Compound	Case	Functional	Remark	Theoretical E_gap (counting any defect levels) [eV]
(Sc, Mo) co-doped monoclinic ZrO2 (P21/c) with 12.5% Sc and 6.25% Mo on the cation sites	zero stress, one Zr26Sc4Mo2O64 special quasirandom structure (SQS)	HSE06	not checked against measurements	3.19